1. Cu2MnTi3Se8 in R-3m: r²SCAN K0 76 GPa
2. Sc6AgIn5 in Cmmm: r²SCAN K0 74 GPa
3. Sc2MgRh3 in P-3m1: r²SCAN K0 143 GPa
4. SrSn2Te3 in P-3m1: r2SCAN+rVV10 K0 42 GPa